We ran r2SCAN meta-GGA on Ta18W12TlIn5 in Pmm2 and found that its crystal density is 15.32 g/cm³, its decomposition energy ΔE_d (compound minus competing phases) is 31 meV atom⁻¹, its cohesive energy is 7.07 eV atom⁻¹ and its density of states at the Fermi level is 0.77 per eV per atom.
When orthorhombic ordered Ba₀.₅Ca₀.₅YF₅ in #36 is calculated with r2SCAN+rVV10, the atomic volume is 14 Å³ per atom.
We ran DD-r2SCANH on LaSmO2I2 in Pmma (remark: 4f levels left out) and found that its E_g^dir − E_g (DD-r2SCANH) is 0.00 eV.
We ran r2SCAN+rVV10 on the (112) surface plane of tetragonal MoO₈Pb₂S in #82 and found that its surface formation energy is 0.5 J m-2.
When Ac3BiSe3 in R3c is calculated with HSE06 hybrid DFT, the calculated minimum direct band gap is 1.18 eV and the calculated electronic band gap E_g with SOC included is 0.81 eV.
When tetragonal lithium tungsten oxide in #82 is calculated with r2SCAN meta-GGA, the net magnetic moment μ is 0.0 μ_B/atom.
We ran r2SCAN meta-GGA on monoclinic B₈Ba₂₄IrO₂₄P₇ in #8 and found that its formation energy is -2.4 eV atom⁻¹.
When the (111) surface plane of orthorhombic BCHfNb in #63 is calculated with the study of adsorption in HSE06+D4 (starting from r2SCAN's structures), the HSE06-D4 E_ad of H is -0.76 eV.
When tetragonal As₃O₃₂Pr₈RhV₄ in #121 is calculated with r2SCAN meta-GGA (remark: 4f moments left out), the net magnetic moment μ is 0.0 μ_B/atom.
We ran r2SCAN meta-GGA on tetragonal CoMnN₂ in #122 and found that its formation energy is -0.2 eV atom⁻¹.
When the (101) surface plane of orthorhombic NiSn₂Y₃ in #62 is calculated with r2SCAN meta-GGA (remark: on (101), C next to Y, H to Ni and Y), the final-state energy for CH₄ dissociation onto adjacent sites (r2SCAN) is -1.26 eV.
We ran r2SCAN+rVV10 on Bi3Sb2Br2F13 in Cc and found that its G is 20 GPa and its Young's modulus of elasticity is 49 GPa.
We ran RPBE on the (111) surface plane of tetragonal CuGeTi in #129 (slab: large) and found that its RPBE-calculated hydrogen adsorption energy ΔE_H* is -0.50 eV, its RPBE-calculated nitrogen adsorption energy ΔE_N* is -0.45 eV and its ΔE_H* − ΔE_N* (RPBE) is -0.05 eV.
We ran HSEsol on trigonal AuLuMg₂O₄ in #164 and found that its calculated minimum direct band gap is 3.31 eV, its calculated electronic band gap E_g with SOC included is 3.05 eV, its crystal density is 7.55 g/cm³ and its decomposition energy ΔE_d (compound minus competing phases) is 78 meV atom⁻¹.
We ran r2SCAN meta-GGA on tetragonal GeS₄Sc₅ in #87 and found that its atomic volume is 18 Å³ per atom.
When trigonal Ca₇Mg₂Se₅Te₄ in #164 is calculated with r2SCAN meta-GGA, the net magnetic moment μ is 0.0 μ_B/atom.